{"compound": "BaSrPt2Al2", "space_group": "Pmm2, no. 25", "system": "(2,2) superlattice", "method": "DFT-PBE", "N(E) within ~0.4 eV of EF [states/eV per atom]": 0.638}
{"compound": "Ca2ScReO6", "space_group": "Fm-3m", "method": "DFT-r2SCAN", "N(E) within ~0.4 eV of EF [states/eV per atom]": 0.241}
{"compound": "In2Al4As4BiP", "space_group": "P3m1, no. 156", "system": "(1,1) superlattice", "method": "DFT-PBEsol", "N(E) within ~0.4 eV of EF [states/eV per atom]": 0.169}
{"compound": "Ga2AlBN2As2", "space_group": "Pm", "system": "1 + 1 superlattice", "method": "DFT-r2SCAN", "N(E) within ~0.4 eV of EF [states/eV per atom]": 0.082}
{"compound": "Hf2ZrSnH8", "space_group": "R-3m", "system": "1 + 1 superlattice", "method": "DFT-PBEsol", "N(E) within ~0.4 eV of EF [states/eV per atom]": 0.272}
{"compound": "AlInGa2Sb4", "space_group": "P222, no. 16", "system": "(1,1) superlattice", "method": "DFT-PBEsol", "N(E) within ~0.4 eV of EF [states/eV per atom]": 0.401}
{"compound": "TaInSeS", "space_group": "Pmm2, no. 25", "system": "(1,1) superlattice", "method": "DFT-PBEsol", "N(E) within ~0.4 eV of EF [states/eV per atom]": 0.362}
{"compound": "Pd", "space_group": "Fm-3m, no. 225", "method": "LDA (VWN)", "remark": "doubtful", "N(E) within ~0.4 eV of EF [states/eV per atom]": 1.626}
{"compound": "NiPtPd2Si4", "space_group": "Pm, no. 6", "system": "(1,1) superlattice", "method": "DFT-PBEsol", "N(E) within ~0.4 eV of EF [states/eV per atom]": 0.283}
{"compound": "Ni2InSb", "space_group": "Pmn21", "method": "DFT-PBEsol", "N(E) within ~0.4 eV of EF [states/eV per atom]": 0.398}
{"compound": "CoPt2Cu3", "space_group": "P3m1", "method": "WC", "N(E) within ~0.4 eV of EF [states/eV per atom]": 0.685, "spin polarisation of the electronic states near the Fermi level [%]": -47.31, "highest spin magnetic moment among all atomic sites [μ_B]": 1.840}
{"compound": "stannite Cu2MnSnSe4", "space_group": "I-42m, no. 121", "method": "DFT-PBE", "N(E) within ~0.4 eV of EF [states/eV per atom]": 0.236, "spin polarisation of the electronic states near the Fermi level [%]": 11.15, "highest spin magnetic moment among all atomic sites [μ_B]": 4.120}
{"compound": "TaNb3Bi2P2", "space_group": "Pmm2, no. 25", "method": "DFT-PBEsol", "N(E) within ~0.4 eV of EF [states/eV per atom]": 0.453}
{"compound": "Hf2Co4SiGe", "space_group": "P4/mmm, no. 123", "system": "(1,1) superlattice", "method": "DFT-PBEsol", "N(E) within ~0.4 eV of EF [states/eV per atom]": 0.775}
{"compound": "MnPtTeSe", "space_group": "Pma2, no. 28", "system": "(2,2) superlattice", "method": "DFT-PBE", "N(E) within ~0.4 eV of EF [states/eV per atom]": 0.617, "spin polarisation of the electronic states near the Fermi level [%]": -12.54, "highest spin magnetic moment among all atomic sites [μ_B]": 3.800}
{"compound": "bcc Fe", "space_group": "Im-3m", "method": "DFT-PBEsol", "N(E) within ~0.4 eV of EF [states/eV per atom]": 0.932, "spin polarisation of the electronic states near the Fermi level [%]": 35.25, "highest spin magnetic moment among all atomic sites [μ_B]": 2.114, "free-carrier plasma energy averaged over all directions [eV]": 7.003, "ρ0λ averaged over transport directions [10⁻¹⁶ Ω m²]": 5.110, "experiment": "ordered moment 2.2 μB (for Fe, polarized neutron diffraction), plasma energy 3.94 eV (from infrared Drude fit, optical)"}
{"compound": "TaVNbCN2", "space_group": "Amm2, no. 38", "system": "(1,1) superlattice", "method": "DFT-r2SCAN", "N(E) within ~0.4 eV of EF [states/eV per atom]": 0.289}
{"compound": "NbWMo2C2Si2", "space_group": "P3m1", "system": "1 + 1 superlattice", "method": "DFT (LDA)", "N(E) within ~0.4 eV of EF [states/eV per atom]": 0.536}
{"compound": "NbMoSe2S2", "space_group": "P-6m2, no. 187", "system": "(2,2) superlattice", "method": "PBE+D2", "remark": "doubtful", "N(E) within ~0.4 eV of EF [states/eV per atom]": 0.428}
{"compound": "HfZr2MoC2N2", "space_group": "Pm, no. 6", "system": "(2,2) superlattice", "method": "DFT-r2SCAN", "N(E) within ~0.4 eV of EF [states/eV per atom]": 0.330}
{"compound": "Ga2NAs", "space_group": "P3m1", "method": "DFT-PBEsol", "N(E) within ~0.4 eV of EF [states/eV per atom]": 0.142}
{"compound": "rock-salt ZrN", "method": "DFT-PBEsol", "N(E) within ~0.4 eV of EF [states/eV per atom]": 0.321}
{"compound": "TcNi", "space_group": "P4/mmm, no. 123", "system": "(1,1) superlattice", "method": "DFT-PBEsol", "N(E) within ~0.4 eV of EF [states/eV per atom]": 1.201}
{"compound": "CaF2-type CoSi2", "method": "DFT-PBEsol", "N(E) within ~0.4 eV of EF [states/eV per atom]": 0.363}
{"compound": "Ag", "space_group": "Fm-3m", "method": "DFT (LDA)", "remark": "doubtful", "N(E) within ~0.4 eV of EF [states/eV per atom]": 0.256}
{"compound": "MoN", "space_group": "P63/mmc, no. 194", "method": "DFT-PBE", "N(E) within ~0.4 eV of EF [states/eV per atom]": 0.400}
{"compound": "HfVSiGe", "space_group": "Pmm2, no. 25", "method": "rVV10", "N(E) within ~0.4 eV of EF [states/eV per atom]": 0.780}
{"compound": "MnFeCo", "space_group": "I4mm", "method": "DFT-r2SCAN", "N(E) within ~0.4 eV of EF [states/eV per atom]": 0.729, "spin polarisation of the electronic states near the Fermi level [%]": 29.68, "highest spin magnetic moment among all atomic sites [μ_B]": 2.931}
{"compound": "MnNi3Al2Zn2", "space_group": "P4/mmm, no. 123", "system": "(4,4) superlattice", "method": "DFT-PBEsol", "N(E) within ~0.4 eV of EF [states/eV per atom]": 0.512, "spin polarisation of the electronic states near the Fermi level [%]": -16.07, "highest spin magnetic moment among all atomic sites [μ_B]": 2.808}
{"compound": "CuAuAgIn", "space_group": "P4/mmm, no. 123", "system": "(2,2) superlattice", "method": "DFT-PBE", "N(E) within ~0.4 eV of EF [states/eV per atom]": 0.269}
{"compound": "Ga2AlInN2As2", "space_group": "P3m1", "system": "2 + 2 superlattice", "method": "DFT-PBEsol", "remark": "doubtful: differences from other cells or methods may come from unequal k-meshes, smearings or other settings", "N(E) within ~0.4 eV of EF [states/eV per atom]": 0.237}
{"compound": "CoNiSSe", "space_group": "P-6m2, no. 187", "system": "(4,4) superlattice", "method": "DFT-PBE", "N(E) within ~0.4 eV of EF [states/eV per atom]": 0.863}